Computed values

## amorphous In-Zn oxide (In:Zn = 5:1), O atom (bonded to 3 In; 3.62 Å from the defect) at two interstitial H from a split H2 (charge 0; as one H on metal and a hydroxyl; the metals nearest to either H are In at 1.8 Å, Zn at 2.3 Å, Zn at 2.4 Å, In at 2.8 Å and In at 2.8 Å)
LAK on r²SCAN geometries results
remark: such values missed their lab check; a learned potential made the glass
C_Q (e²qQ/h) of ¹⁷O: -3.32 MHz